Pca2_1 Hf0.5Zr0.5O2 (101) slab in vacuum (8 cation layers), spontaneous polarization along c, Hf/Zr/Hf/Zr plane sequence, top and bottom surfaces each with 3 NH3 added per 37 Å² by r²SCAN on r²SCAN+rVV10 geometries (remark: not checked against measurements; includes the effect of the field from its faces' net charge; the bare film is only metastable; it may have no barrier to the lower form; only metastable) → mean NH3 uptake energy per molecule, relative to the adsorbate-free film (negative if downhill) -1.026 eV